crystal; symmetry; functional; remark; effective mass of electrons [m_0]
Cs3TaO4; No. 121; r2SCAN+D3(BJ)-ATM; -; 0.48
K2PtTeSe; No. 12; MS-PBEl; doubtful; 0.45
ordered Ga0.25Al0.75P0.5Sb0.5; No. 8; TM; doubtful; 0.34
Lu2ZrTiO7; No. 74; DFT (PBEsol); -; 0.71